Q: What does GGA-PBEsol give for Ta1 Ti1 W1 [Imma]?
A: The enthalpy of formation is -0.01 eV/atom.

Task: estimate the GGA-PBE result for ordered Ba0.5Ca0.5VO3 [P-6m2].
Answer: largest atomic spin magnetic moment 0.204 μ_B